Computed values

Formula, Space group, Case, Theory, Remark, Result
GeSi3, "P-4m2, no. 115", "interstitial F atom, alloy with ordered site occupancies", DD-RSH-CAM, a lower state may be missing; this method missed its lab check, charge-state transition level (1-/1+) under the CBM 0.21 eV
Hf-for-B substitution in a suspended h-BN monolayer, -, -, r2SCAN+rVV10, depends on the cell's size; the electrons may not be bound; the conduction band edge is a weakly bound state; such values missed their lab check, charge-state transition level (1-/0) under the CBM 0.08 eV
ferroelectric lithium metaniobate, "R3c, no. 161", Y-on-Li substitution, HSE06, the host's gap is unsure, charge-state transition level (1+/2+) under the CBM 0.59 eV
interstitial O in amorphous InGaZnO4 (cooled at 3 K/ps), -, "at a site where it rests at charge 0 as a peroxide ion, with O bonded to In at 2.19 Å, In at 2.22 Å, Zn at 2.26 Å, and O bonded to Ga at 2.10 Å, Zn at 2.11 Å", HISS, "a learned potential made the glass; not checked against measurements, and a related check on crystals missed; a single hole may be bound too weakly; one site in one model", charge-state transition level (1-/0) under the CBM 1.48 eV
interstitial oxygen in amorphous indium zinc oxide (In:Zn = 2:1), -, "at a site where it rests at charge 0 as a peroxide ion, with O bonded to In at 2.16 Å, In at 2.36 Å, In at 2.43 Å, In at 2.57 Å, and O bonded to In at 2.20 Å, In at 2.31 Å", DD-PBE0, "a learned potential made the glass; not checked against measurements, and a related check on crystals missed; a single hole may be bound too weakly; one site in one model; a lower form of another sort isn't counted", charge-state transition level (2-/1-) under the CBM 1.35 eV; charge-state transition level (2-/1-) referenced to the VBM 1.19 eV
O vacancy in amorphous Ga–Zn–O with a cation ratio Ga:Zn of 5:1, -, "number of atoms: 174, sample index: 4", DD-PBE0, a learned potential made the glass; not checked against measurements, energy separation EC − ET for the +2/0 transition between the lowest-energy sites of the two charge states 1.07 eV
substitutional fluorine impurity (F_O) in an amorphous oxide of Ga and Zn in the atomic ratio 1:1, -, "site-averaged (n = 6), host O bonded to 2 Ga and 1 Zn before substitution", HSE06, "a learned potential made the glass; not checked against measurements; some of its traps are shallow in r2SCAN, and may ionise in a larger cell", charge-state transition level (1-/1+) under the CBM -0.16 eV
3R-MoS2, R3m, interstitial Co, HSE06, a lower state may be missing; less sure for a partly filled d or f shell; this method missed its lab check, charge-state transition level (0/1+) under the CBM 0.02 eV